Calculated properties

amorphous InGaZnO4 of low density (4.75 g/cm³), O atom (bonded to 2 Ga and 1 Zn; 3.11 Å from the defect) at interstitial H (charge +1; as a hydroxyl; nearest metals Ga at 2.4 Å, Zn at 2.5 Å, Zn at 2.7 Å, Zn at 2.7 Å and Zn at 3.2 Å) by r²SCAN (remark: such values missed their lab check; a learned potential made the glass) -> C_Q (e²qQ/h) of ¹⁷O 4.70 MHz, EFG asymmetry parameter η 0.66
a-InZnO (In:Zn = 1:1), O atom (bonded to 2 In and 1 Zn at 2.04 to 2.11 Å), defect-free, quenched sample 3 by LAK on r²SCAN geometries (remark: such values missed their lab check; a learned potential made the glass) -> C_Q (e²qQ/h) of ¹⁷O 3.41 MHz
amorphous 2:3:1 indium-gallium-zinc oxide, O atom (bonded to 1 In and 2 Ga; 2.55 Å from the defect) at interstitial H (charge -1; as a hydroxyl; nearest metals Ga at 2.4 Å, In at 2.6 Å, Ga at 2.6 Å, In at 3.0 Å and Zn at 3.1 Å) by r²SCAN (remark: such values missed their lab check; a learned potential made the glass; metals trap two of the electrons, and in HSE06 such forms are almost never as stable as charge +1) -> C_Q (e²qQ/h) of ¹⁷O 5.36 MHz, EFG asymmetry parameter η 0.32
a-InZnO (In:Zn = 1:3), O atom (bonded to 4 Zn; 2.72 Å from the defect) at an O vacancy (charge 0; the missing O was bonded to 1 In and 3 Zn; nearest metals Zn at 1.6 Å, Zn at 1.8 Å, In at 1.9 Å, Zn at 3.1 Å and Zn at 3.2 Å) by HSE06 on r²SCAN geometries (remark: such values missed their lab check; a learned potential made the glass; it may ionize in a larger cell) -> C_Q (e²qQ/h) of ¹⁷O -1.50 MHz
amorphous 10:1:1 indium-gallium-zinc oxide, O atom (bonded to 3 In and 1 Ga at 1.89 to 2.33 Å), defect-free, quenched sample 3 by r²SCAN (remark: such values missed their lab check; a learned potential made the glass) -> C_Q (e²qQ/h) of ¹⁷O 3.86 MHz, EFG asymmetry parameter η 0.27
amorphous In-Ga-Zn oxide (In:Ga:Zn = 1:3:6), O atom (bonded to 4 Zn; 3.84 Å from the defect) at interstitial H (charge +1; as a hydroxyl; nearest metals Zn at 2.5 Å, Zn at 2.7 Å, In at 2.7 Å, Zn at 2.7 Å and Ga at 2.8 Å) by LAK on r²SCAN geometries (remark: such values missed their lab check; a learned potential made the glass; includes a lasting rearrangement of the glass) -> C_Q (e²qQ/h) of ¹⁷O 1.85 MHz
a-InGaO (In:Ga = 3:1), O atom (bonded to 2 In and 1 Ga; 2.76 Å from the defect) at an O vacancy holding one H (charge +1; as H on metal; the missing O was bonded to 2 In and 2 Ga; nearest metals Ga at 2.0 Å, In at 2.1 Å, Ga at 2.3 Å, In at 2.7 Å and Ga at 3.3 Å) by r²SCAN (remark: such values missed their lab check; a learned potential made the glass) -> C_Q (e²qQ/h) of ¹⁷O 4.91 MHz, EFG asymmetry parameter η 0.80
amorphous 2:2:1 indium-gallium-zinc oxide, O atom (bonded to 2 In and 1 Ga; 1.87 Å from the defect) at interstitial H (charge -1; as a hydroxyl; nearest metals Ga at 2.6 Å, In at 2.6 Å, Ga at 2.6 Å, In at 2.7 Å and Ga at 3.1 Å) by HSE06 on r²SCAN geometries (remark: such values missed their lab check; a learned potential made the glass; it may ionize in a larger cell; metals trap two of the electrons, and in HSE06 such forms are almost never as stable as charge +1) -> C_Q (e²qQ/h) of ¹⁷O 3.85 MHz
amorphous 3:1:1 indium-gallium-zinc oxide, O atom (bonded to 2 In and 2 Zn; 2.70 Å from the defect) at an O vacancy (charge +2; the missing O was bonded to 2 In and 1 Zn; nearest metals In at 2.6 Å, In at 2.6 Å, Zn at 2.9 Å, Ga at 3.1 Å and In at 3.5 Å) by r²SCAN (remark: such values missed their lab check; a learned potential made the glass; includes a lasting rearrangement of the glass) -> C_Q (e²qQ/h) of ¹⁷O 3.04 MHz, EFG asymmetry parameter η 0.19
amorphous In-Zn oxide (In:Zn = 1:5), O atom (bonded to 2 In and 2 Zn at 2.06 to 2.11 Å), defect-free, quenched sample 1 by HSE06 on r²SCAN geometries (remark: such values missed their lab check; a learned potential made the glass) -> C_Q (e²qQ/h) of ¹⁷O -2.54 MHz
amorphous 5:1:3 indium-gallium-zinc oxide, O atom (bonded to 1 In, 1 Ga and 2 Zn; 2.55 Å from the defect) at an O vacancy holding one H (charge +1; as H on metal; the missing O was bonded to 3 In and 1 Ga; nearest metals Ga at 1.8 Å, In at 2.2 Å, In at 2.3 Å, In at 2.3 Å and In at 3.4 Å) by LAK on r²SCAN geometries (remark: such values missed their lab check; a learned potential made the glass) -> C_Q (e²qQ/h) of ¹⁷O 2.58 MHz
amorphous In-Ga-Zn oxide (In:Ga:Zn = 3:2:1), O atom (bonded to 1 In, 1 Ga and 1 Zn; 3.52 Å from the defect) at interstitial H (charge -1; as a hydroxyl; nearest metals Zn at 2.3 Å, In at 2.5 Å, Ga at 2.6 Å, In at 2.8 Å and In at 3.4 Å) by LAK on r²SCAN geometries (remark: such values missed their lab check; a learned potential made the glass; it may ionize in a larger cell; metals trap two of the electrons, and in HSE06 such forms are almost never as stable as charge +1) -> C_Q (e²qQ/h) of ¹⁷O -4.95 MHz
amorphous In-Ga oxide (In:Ga = 2:1), O atom (bonded to 3 In; 3.23 Å from the defect) at an O vacancy holding one H (charge -1; as H on metal; the missing O was bonded to 3 In and 1 Ga; nearest metals In at 1.7 Å, Ga at 2.2 Å, In at 2.2 Å, Ga at 2.5 Å and Ga at 3.5 Å) by LAK on r²SCAN geometries (remark: such values missed their lab check; a learned potential made the glass; metals trap two of the electrons, and in HSE06 such forms are almost never as stable as charge +1) -> C_Q (e²qQ/h) of ¹⁷O 4.60 MHz
amorphous In-Ga-Zn oxide (In:Ga:Zn = 4:2:3), O atom (bonded to 2 In and 2 Zn; 3.02 Å from the defect) at an O vacancy (charge 0; the missing O was bonded to 4 In; nearest metals In at 2.2 Å, In at 2.2 Å, In at 2.4 Å, In at 2.4 Å and In at 3.1 Å) by r²SCAN (remark: such values missed their lab check; a learned potential made the glass) -> C_Q (e²qQ/h) of ¹⁷O 4.22 MHz, EFG asymmetry parameter η 0.34
amorphous Ga2O3, O atom (bonded to 4 Ga at 1.96 to 2.28 Å), defect-free, quenched sample 1 by LAK on r²SCAN geometries (remark: such values missed their lab check; a learned potential made the glass) -> C_Q (e²qQ/h) of ¹⁷O 2.43 MHz
a-GaZnO (Ga:Zn = 2:1), O atom (bonded to 3 Ga; 3.29 Å from the defect) at an O vacancy (charge +2; the missing O was bonded to 3 Ga; nearest metals Ga at 2.0 Å, Ga at 2.2 Å, Ga at 2.4 Å, Zn at 3.1 Å and Ga at 3.1 Å) by r²SCAN (remark: such values missed their lab check; a learned potential made the glass) -> C_Q (e²qQ/h) of ¹⁷O 6.22 MHz, EFG asymmetry parameter η 0.28
a-InGaO (In:Ga = 1:5), O atom (bonded to 3 Ga; 2.74 Å from the defect) at interstitial H (charge +1; as a hydroxyl; nearest metals Ga at 2.3 Å, Ga at 2.6 Å, Ga at 2.6 Å, Ga at 2.7 Å and Ga at 2.9 Å) by HSE06 on r²SCAN geometries (remark: such values missed their lab check; a learned potential made the glass) -> C_Q (e²qQ/h) of ¹⁷O 7.66 MHz
amorphous Ga-Zn oxide (Ga:Zn = 5:1), O atom (bonded to 3 Ga; 3.31 Å from the defect) at interstitial H (charge -1; as a hydroxyl; nearest metals Ga at 2.4 Å, Ga at 2.4 Å, Zn at 2.9 Å, Ga at 2.9 Å and Ga at 3.3 Å) by HSE06 on r²SCAN geometries (remark: such values missed their lab check; a learned potential made the glass; metals trap two of the electrons, and in HSE06 such forms are almost never as stable as charge +1) -> C_Q (e²qQ/h) of ¹⁷O 6.68 MHz
amorphous In-Ga-Zn oxide (In:Ga:Zn = 2:1:1), O atom (bonded to 2 In and 2 Zn; 3.46 Å from the defect) at an O vacancy (charge 0; the missing O was bonded to 4 In; nearest metals In at 1.9 Å, In at 2.2 Å, In at 2.6 Å, In at 2.7 Å and Zn at 3.2 Å) by HSE06 on r²SCAN geometries (remark: such values missed their lab check; a learned potential made the glass) -> C_Q (e²qQ/h) of ¹⁷O 2.19 MHz
amorphous 4:1:1 indium-gallium-zinc oxide, O atom (bonded to 1 In, 1 Ga and 1 Zn; 3.54 Å from the defect) at interstitial H (charge +1; as a hydroxyl; nearest metals In at 2.3 Å, In at 2.6 Å, Zn at 2.6 Å, In at 2.6 Å and In at 2.8 Å) by LAK on r²SCAN geometries (remark: such values missed their lab check; a learned potential made the glass) -> C_Q (e²qQ/h) of ¹⁷O 3.72 MHz
a-GaZnO (Ga:Zn = 1:5), O atom (bonded to 4 Zn; 3.02 Å from the defect) at interstitial H (charge -1; as a hydroxyl; nearest metals Zn at 2.4 Å, Zn at 2.4 Å, Zn at 2.6 Å, Zn at 2.6 Å and Zn at 2.7 Å) by HSE06 on r²SCAN geometries (remark: such values missed their lab check; a learned potential made the glass; metals trap two of the electrons, and in HSE06 such forms are almost never as stable as charge +1; includes a lasting rearrangement of the glass; the sign means little, as η is near 1) -> C_Q (e²qQ/h) of ¹⁷O -1.06 MHz
amorphous Ga-Zn oxide (Ga:Zn = 1:1), O atom (bonded to 2 Ga and 1 Zn at 1.85 to 1.94 Å), defect-free, quenched sample 1 by r²SCAN with semicore states (remark: such values missed their lab check; a learned potential made the glass) -> C_Q (e²qQ/h) of ¹⁷O 4.64 MHz
amorphous 1:2:1 indium-gallium-zinc oxide, O atom (bonded to 2 In and 2 Ga; 3.93 Å from the defect) at an O vacancy (charge 0; the missing O was bonded to 1 In, 2 Ga and 1 Zn; nearest metals Ga at 1.6 Å, In at 1.7 Å, Ga at 2.5 Å, Zn at 2.6 Å and In at 3.8 Å) by LAK on r²SCAN geometries (remark: such values missed their lab check; a learned potential made the glass; the sign means little, as η is near 1) -> C_Q (e²qQ/h) of ¹⁷O -2.20 MHz
amorphous 5:1:6 indium-gallium-zinc oxide, O atom (bonded to 2 In and 2 Zn; 3.16 Å from the defect) at an O vacancy (charge +2; the missing O was bonded to 3 In and 1 Zn; nearest metals In at 2.4 Å, In at 2.5 Å, Zn at 2.7 Å, In at 2.9 Å and Zn at 3.1 Å) by r²SCAN (remark: such values missed their lab check; a learned potential made the glass) -> C_Q (e²qQ/h) of ¹⁷O -3.17 MHz, EFG asymmetry parameter η 0.46